Computed values

Ca$_{2}$Sb$_{2}$Zn [Pm, monoclinic] by r²SCAN+rVV10 → net magnetic moment 0.00 μB per atom
Gd$_{3}$NbO$_{7}$ [Ama2, orthorhombic] by DFT-r2SCAN (remark: the magnetic order is undecided) → net magnetic moment 0.00 μB per atom
Cu$_{2}$Dy$_{2}$Mg [P4/mbm, tetragonal] by DFT-r2SCAN (remark: 4f moments left out) → net magnetic moment 0.00 μB per atom
AsPt$_{6}$S$_{11}$ [P2/m, monoclinic] by DFT-r2SCAN → net magnetic moment 0.00 μB per atom